DFT results

- GaAl3N4 (space group Pm), (010) surface, ending in GaAlN2 over Al2N2, from the bulk band edges: HSE06 ionization potential 6.71 eV
- SrMgAsF (100) surface (space group P4/nmm, no. 129), outermost layer SrMgAsF, subsurface SrMgAsF, from the bulk band edges: HSE06 ionization potential 4.26 eV
- Ti3Sn5S12 (space group Pm), (001) surface, ending in S over Sn and S, from the bulk band edges: r2SCAN+rVV10 ionization potential 5.16 eV
- strontium lead oxide (Sr2PbO4) (space group Pbam, no. 55), (111) slab, outermost layer 2 O, subsurface Sr, from the bulk band edges: HSE06 ionization potential 5.36 eV